Simulation summary

Task: estimate the r2SCAN+U result for swedenborgite BaCaFe4O7 (space group No. 33).
Answer: density 4.68 g/cm³ and energy above competing phases 21 meV/atom

Task: estimate the r²SCAN result for hexagonal Ta2N (space group No. 162).
Answer: density 15.68 g/cm³, energy above competing phases -107 meV/atom, cohesive energy 7.89 eV/atom and states at Fermi level 0.29 per eV per atom
When Ta2N (P63/mmc) is measured, the cohesive energy is 7.98 eV per atom (atomization enthalpy at 298 K, thermochemical cycle). When Ta2N (hexagonal) is measured, the density is 15.81 g/cm³.

Task: estimate the r2SCAN+rVV10 result for hexagonal K2S2 (space group No. 189).
Answer: density 1.98 g/cm³, energy above competing phases -30 meV/atom and cohesive energy 3.12 eV/atom
Experiment gives it a density of 1.95 g/cm³.

Q: What does r²SCAN give for hexagonal Co3Si (space group No. 194)?
A: The density is 8.03 g/cm³, the energy above competing phases is 96 meV/atom, the cohesive energy is 4.86 eV/atom and the states at Fermi level is 0.57 per eV per atom.